Mo(110) + 3.6 F nm⁻² (terrace), etch step *MoO2 + *F → MoO2F(g) (the Mo is an adatom, and takes F from the terrace), 1.12 nm^2 surface supercell
functional: r²SCAN+rVV10
remark: the open-shell product is less sure
ΔZPE for the step to the separated products: -0.01 eV

the reaction cyclo[CCHCH2CHCHCHCHCH]* + O* → cyclo[CCCH2CHCHCHCHCH]* + OH* on Cu(111)
functional: rev-vdW-DF2
C-H bond length in the transition state (breaking bond): 1.38 Å
H···O distance in the TS geometry (bond making): 1.29 Å
ν‡ (magnitude of the imaginary frequency, fixed slab): 1504 1/cm
Bader charge on the adsorbate in the transition state (net): -1.35 e
ΔE_ZPE‡ for the forward reaction: -0.16 eV

a-InGaZnO4 (cooling rate 270 K/ps), O atom (bonded to 2 In and 1 Ga at 1.80 to 2.19 Å), quenched sample no. 5, free of defects
functional: DFT (r2SCAN)
remark: such values missed their lab check; a learned potential made the glass
¹⁷O C_Q: 4.10 MHz
electric field gradient asymmetry parameter: 0.26

gaseous SnH2(thf), name: dihydrido(tetrahydrofuran)tin
functional: ωB97X-D3(BJ)
Hirshfeld charge on Sn: 0.08 e
lowest partial atomic charge (Hirshfeld) on a lone hydrogen attached to the central tin: -0.16 e
most positive Hirshfeld partial charge on a single terminal H at the Sn centre: -0.15 e
Hirshfeld charge on the tetrahydrofuran ligand: 0.23 e

scandium trialuminide (Pm-3m), freestanding 0.61-nm-thick (100)-oriented thin film, 3 atomic layers, Al-terminated on both sides, ordered N adlayer of 6 atoms/nm² on the top surface
functional: RPBE on rescaled r²SCAN geometries
remark: this method missed its lab check on elements' work functions
electron work function W, mean of the top and bottom sides: 4.20 eV

bare W(110) surface, Si atom (in C3H9Si; bonded to 3 C, and to 3 W of the surface) of the adsorbed product of the step SiMe3(NMe2) → SiMe3* + NMe2*, adsorption density 0.88 nm⁻²
functional: PBEsol ΔSCF on r²SCAN+rVV10 geometries
remark: not checked against measurements; the product may have lower forms
core-level Si 2p3/2 binding-energy shift (relative to Si bonded to N and 3 C in gaseous SiMe3(NMe2), after adding the adsorbate-free surface's work function): -0.96 eV

the MnP-type NiSi(010) / 7 B atoms per nm² / MnP-type NiSi(010) junction, listed from the bottom up, close-packed rows parallel
functional: DFT (PBEsol)
remark: the same calculation in r2SCAN missed its lab check; an idealized interface
work of separation at the weakest cut: 3.77 J/m²

diffusion of the Cu vacancy along the coincidence interface of Al-terminated θ-CuAl2(001) with TiN(001), 1:4 surface unit cells, twist angle 0°, in-plane strain in TiN of 0.3% and 0.3%
functional: DFT (r2SCAN)
remark: this method missed its lab check; an idealized interface
ΔE_seg (reference: same defect in bulk CuAl2, negative = segregation favored): 0.06 eV

interface model of monoclinic HfO2(001) on a-SiO2, model's 40 O atoms bonded to three Hf in the monoclinic HfO2 in a stack
functional: PBEsol on HSE06 geometries
remark: atoms' shifts narrowly missed their lab check; one small model of the interface
mean initial-state O 1s binding-energy shift (relative to the mean line inside the monoclinic HfO2): -0.18 eV
lowest initial-state O 1s binding-energy shift (relative to the mean line inside the monoclinic HfO2): -0.37 eV
highest initial-state O 1s binding-energy shift (relative to the mean line inside the monoclinic HfO2): 0.07 eV

unsupported (110) nanosheet comprising 4 cationic layers of orthorhombic Pbcn-ZrO2, indexed in a 5.0 × 5.6 × 5.2 Å basis, double-sided H2O adsorption, 3 per side per 39 Å² cell
functional: r²SCAN+rVV10
remark: not checked against measurements; the Pbcn crystal isn't quite a minimum; it may have no barrier to the lower form; only metastable
interlayer separation Δz between cation planes 1 and 2 (plane 1 at the surface, two-face average): 3.628 Å
interlayer separation Δz between cation planes 2 and 3 (plane 1 at the surface, two-face average): 3.663 Å

amorphous Si3N4 with surface densities of 4.3 NH2 and 4.3 NH per nm², reaction N-H* + SiH2I2 → N-SiH2I* + HI, lateral cell area 1.16 nm², under 10 Pa of gas
functional: transition-state theory on ωB97M-V//r²SCAN+rVV10
remark: not checked against measurements; its edge-sharing tetrahedra may be unusually reactive; one patch of a glass that a learned potential made; the adsorbed by-product has given its proton to another atom; the slab has a lower form
EA (Arrhenius) for volatile product desorption at 250 °C: 0.94 eV
250 °C desorption rate constant of the gaseous product, as log10(k/s⁻¹): 7.0

isolated system of one neutral cobalt atom and one neutral niobium atom, collision: head-on, energy: CM frame, electronic state: lowest found
functional: scalar-relativistic LDA
remark: not checked against measurements
closest-approach distance at 1000 eV: 0.596 Å
closest-approach distance at 3000 eV: 0.4166 Å

MgO(100)-supported Ti_4 cluster (bare support), putative global minimum, unreacted with the surface
functional: r²SCAN+rVV10
remark: this method missed its lab check
Eb/n relative to isolated adatoms (positive = attractive): 1.30 eV
dissociation energy for loss of one atom as an isolated adatom: 2.34 eV
energy per atom relative to the bulk metal: 2.05 eV
Eb/n relative to isolated gas-phase atoms (positive = bound): 2.83 eV
fragmentation energy into adsorbed clusters of 2 and 2 atoms: 2.69 eV

gaseous Hf(NMe2)3(OAc)
functional: PBE0-D3(BJ)
permanent dipole moment: 0.89 D
E_HOMO: -5.74 eV
calculated frontier orbital energy gap: 5.43 eV
E_ZPVE: 776.5 kJ/mol
S⦵(298 K): 633 J/(mol K)
harmonic IR peak position of the most intense band: 1535 1/cm

aluminum arsenide, Li replacing Al
functional: DD-RSH-CAM
remark: a further charge may be stable
maximum stable charge state, q_max: 0.00 e
lower end of the stable charge-state range: -2 e

anatase cell of 8 TiO2 units with lanthanum replacing 1 of the titanium atoms and 1 Li in the interstices, space group P1, fully optimized lattice, most stable atomic arrangement found
functional: r²SCAN+rVV10
remark: not checked against measurements
mean bond distance around La: 2.350 Å
effective co-ordination number of lanthanum: 5.7
mean bond distance around Ti: 1.937 Å
effective co-ordination number of titanium: 5.5
mean bond distance around Li: 1.928 Å
effective co-ordination number of lithium: 5

gaseous Ir(CO)⁺, triplet, cation of: carbonyliridium
functional: ωB97X-D3(BJ)
harmonic vibrational frequency of mode 1 of 4 (ascending order): 395 1/cm
harmonic vibrational frequency of mode 2 of 4 (ascending order): 396 1/cm
harmonic vibrational frequency of mode 3 of 4 (ascending order): 490 1/cm
harmonic vibrational frequency of mode 4 of 4 (ascending order): 2277 1/cm

isolated system of one neutral magnesium atom and one neutral barium atom, energetically lowest electronic state obtained
functional: scalar-relativistic r²SCAN
HOMO level at 1.1 Å separation: -3.23 eV
HOMO level at 1.2 Å separation: -3.20 eV
HOMO level at 1.3 Å separation: -3.40 eV
HOMO level at 1.4 Å separation: -3.38 eV
HOMO level at 1.5 Å separation: -3.41 eV
HOMO level at 1.6 Å separation: -3.43 eV

isolated system of one neutral hydrogen atom and one neutral tantalum atom, lowest-energy state found, with respect to the isolated atoms
functional: scalar-relativistic PBE0
remark: not checked against measurements; lacks spin-orbit coupling, which matters here
interaction energy ΔE_int at 1 Å: 8.290 eV
interaction energy ΔE_int at 1.1 Å: 4.201 eV
interaction energy ΔE_int at 1.2 Å: 1.548 eV
interaction energy ΔE_int at 1.3 Å: -0.249 eV
interaction energy ΔE_int at 1.4 Å: -1.416 eV

monoclinic gallium(III) oxide, Sn replacing Ga, Wyckoff letter i, multiplicity 4, bonded to 6 O, mean bond length 2.00 Å
functional: hybrid DFT (HSE06)
Sn–O nearest-neighbour bond length for charge +1: 2.00 Å
Sn off-site displacement, q = +1: 0.01 Å

electron-attachment-induced fragmentation of vapor-phase AsO(OH)2 into As(OH)2⁻ and neutral O
functional: B2GP-PLYP-D3(BJ)//ωB97X-D3(BJ)
remark: not checked against measurements
thermochemical threshold at 0 K: 2.75 eV

the aqueous conversion of [Ni(C3H3O4)(H2O)4]⁺ (octahedral, triplet, ligand bound by 2 carboxyl O, protonated at carboxyl O) to [Ni(C3H3O4)(H2O)5]⁺ (octahedral, triplet, ligand bound by 1 carboxyl O, protonated at carboxyl O), balanced by liquid water; ligand, in any protonation state: malonate
functional: LC-ωPBE-D3(BJ)/SMD//B3LYP-D4 with no outer waters
remark: not checked against measurements
standard Gibbs energy change at 25 °C: 4.2 kJ/mol

ferroelectric orthorhombic (Pca2_1) ZrO2 with 3.12% uncompensated oxygen vacancies (per O site), Zr32O62 supercell, +2% biaxial strain in the (111) film plane, monodomain, long axis in direction 1 and fluorite-referenced polarization in direction 3
functional: DFT (r2SCAN)
remark: not checked against measurements
second-order elastic constant C44: 78 GPa
second-order elastic constant C55: 62 GPa
second-order elastic constant C66: 102 GPa

4H-SiC (P63mc), Sc on Si's site next to interstitial H, 4H polytype, charge -2, Cs symmetry, local vibrational mode: the 2nd highest of 3
functional: DFT (r2SCAN)
kinetic energy distribution (KED) fraction for the H atom in the defect: 0.92
fractional contribution to the mode kinetic energy from a C neighbour 2.25 Å away from the H of the defect: 0.03
vibration angle of the defect's H atom with respect to the c-axis: 23 deg

pristine Ru(0001), band of the symmetric Ru-F stretch of F bonded to three Ru (one mode per cell) at the reacting site before the step F* + H* → HF (earlier: HF dissociates at a bond to H), supercell cross-section 1.0 nm²
functional: r²SCAN+rVV10
average length of the stretching bonds: 2.251 Å
Cartesian interatomic force constant along the bond: 2.1 eV/Å²

Ba2Mg3Si4 (C2/m), r2SCAN-relaxed structure, b < a < c
functional: DFT (r2SCAN)
⟨vF⟩: 3.76 ×10⁵ m/s

electron-attachment-induced fragmentation of vapor-phase SeO2Cl2 into SeOCl2⁻ and neutral O
functional: CCSD(T)//ωB97X-D3(BJ)
remark: not checked against measurements
thermochemical threshold at 0 K: -0.43 eV

F⁻-induced Si–Si bond scission in the silicon model cluster Si(SiH3)(OH)2–SiH3 in water, 3 additional explicit water molecules, 1 M etchant, associative mechanism
functional: ωB97M-V/SMD//B3LYP-D4
remark: this method missed its lab check
ΔEel(separated reactants → reactant complex): -57.6 kJ/mol
ΔE‡_el (separated reactants → TS1, Si-F bond formation): -33.8 kJ/mol
electronic energy of the first intermediate (adduct) relative to the separated reactants: -48.0 kJ/mol
ΔEel(TS2, Si–Si cleavage) vs. separated reactants: -26.7 kJ/mol
electronic energy of IM2 (bond cleaved, new group attached to the centre) with respect to the isolated reactants: -42.8 kJ/mol
ΔE(TS3, H transfer) relative to isolated reactants: -33.3 kJ/mol

amorphous In-Zn-O with In:Zn = 1:3, Zn atom (neighbours O at 1.93, 1.95, 2.03 and 2.05 Å; nearest metal Zn at 2.55 Å; 1.83 Å from the defect) at an O vacancy (charge +2; the missing O was bonded to 2 In and 2 Zn; nearest metals Zn at 1.8 Å, Zn at 2.4 Å, In at 2.6 Å, Zn at 2.6 Å and In at 2.7 Å)
functional: r²SCAN ΔSCF
remark: not checked against measurements; a learned potential made the glass; without the cell's charged background, about 0.2 eV higher per unit of positive charge
Zn 2p core-level shift (CLS) from the mean Zn binding energy in the pristine film: 0.37 eV

OH-terminated amorphous Ta2O5 (4.7 OH nm⁻²), reaction O-H* + HfCl4 → O-HfCl3* + HCl at a full inhibitor layer of acetylacetone (enol) (bound by Hacac + OH* → C5H7O2* + H2O; 3.1 per nm²), lateral cell area 1.27 nm², under 10 Pa of gas
functional: transition-state theory on rev-vdW-DF2//r²SCAN+rVV10
remark: not checked against measurements; one patch of a glass that a learned potential made; the slab has a lower form; with estimated vibrations
Arrhenius activation energy at 250 °C, relative to the adsorbed state: 0.65 eV
lg(k/s⁻¹) for the reaction starting from the adsorbed state, 250 °C: 6.9
log kb (base 10, backward reaction, s⁻¹) at 250 °C: 5.7
EA (Arrhenius) for volatile product desorption at 250 °C: 0.34 eV
250 °C desorption rate constant of the gaseous product, as log10(k/s⁻¹): 12.2
lg of the reactive collision probability at the surface at 250 °C: 0.0

isolated slab with 8 metal-atom layers built from bulk P42/nmc Hf0.5Zr0.5O2 in the (112) orientation, indexed with a = 3.6 Å, b = 3.6 Å, c = 5.2 Å, alternating Hf/Zr planes, +1.5% in-plane biaxial strain, unpassivated
functional: r²SCAN+rVV10
remark: not checked against measurements; it may have no barrier to the lower form; only metastable
average cation Bader charge in cation layer 1 from the surface (averaged over both surfaces): 2.58 e
average cation Bader charge in cation layer 2 from the surface (averaged over both surfaces): 2.64 e
average cation Bader charge in cation layer 3 from the surface (averaged over both surfaces): 2.68 e
average cation Bader charge in cation layer 4 from the surface (averaged over both surfaces): 2.67 e

elementary step SiHF2* → SiHF* + F* on Si-terminated MoSi2(10-11) (hexagonal phase)
functional: harmonic transition-state theory on rev-vdW-DF2
remark: this method missed its lab check on barriers
300 °C reverse rate constant per site at unit coverages, log10(k/s⁻¹): 10.6